Computed values

Crystal	Case	Functional	Remark	Result
amorphous indium-zinc oxide (2:1 In:Zn)	In atom (bonded to 5 O and 1 H; to 5 O without the defect; 1.87 Å from the defect) at interstitial H (charge -1; as H on metal; nearest metals In at 1.8 Å, In at 1.9 Å, Zn at 2.6 Å, In at 3.2 Å and Zn at 3.5 Å)	r²SCAN	such values missed their lab check, which had only other elements; a learned potential made the glass; usually not the lowest form at this charge	quadrupole coupling constant C_Q of ¹¹⁵In 118 MHz; EFG asymmetry parameter η 0.61
amorphous In-Zn oxide (In:Zn = 5:1)	In atom (neighbours O at 2.02, 2.07, 2.09 and 2.13 Å; nearest metal In at 3.20 Å; 3.0 Å from the defect) at interstitial H (charge +1; as a hydroxyl; nearest metals Zn at 2.4 Å, In at 2.7 Å, In at 2.8 Å, In at 3.0 Å and In at 3.5 Å)	LAK on r2SCAN geometries	such values missed their lab check, which had only other elements; a learned potential made the glass	quadrupole coupling constant C_Q of ¹¹⁵In 217 MHz; EFG asymmetry parameter η 0.79
amorphous In-Ga oxide (In:Ga = 2:1)	In atom (bonded to 6 O; 3.86 Å from the defect) at an O vacancy holding one H (charge -1; as H on metal; the missing O was bonded to 2 In and 2 Ga; nearest metals In at 1.9 Å, Ga at 1.9 Å, Ga at 2.1 Å, In at 2.6 Å and Ga at 3.5 Å)	LAK on r2SCAN geometries	such values missed their lab check, which had only other elements; a learned potential made the glass; metals trap two of the electrons, and in HSE06 such forms are almost never as stable as charge +1	quadrupole coupling constant C_Q of ¹¹⁵In 166 MHz
amorphous indium gallium zinc oxide with an atomic ratio of In:Ga:Zn = 3:2:1	In atom (bonded to 6 O at 2.12 to 2.40 Å), non-defective cell, melt-quench realization 3	r2SCAN with semicore states	such values missed their lab check, which had only other elements; a learned potential made the glass	quadrupole coupling constant C_Q of ¹¹⁵In 179 MHz
amorphous indium-gallium oxide (3:1 In:Ga)	In atom (bonded to 5 O; to 6 O without the defect; 3.13 Å from the defect) at an O vacancy holding two H (charge +2; as one H on metal and a hydroxyl; the missing O was bonded to 4 In; nearest metals In at 2.2 Å, In at 2.2 Å, In at 2.2 Å, In at 2.7 Å and In at 3.8 Å)	r²SCAN	such values missed their lab check, which had only other elements; a learned potential made the glass	quadrupole coupling constant C_Q of ¹¹⁵In -285 MHz; EFG asymmetry parameter η 0.85